Calculated properties

crystal	space group	system	theory	remark	result
Sr2YScCu4Zn4	C2/m	-	BLYP	doubtful: it includes the strain energy of another functional's geometry	formation energy -0.34 eV/atom
C10H6Tl2F4N4	C2/m	at 4 GPa	r2SCAN+D3(BJ)	-	volume per atom 10.3 A^3/atom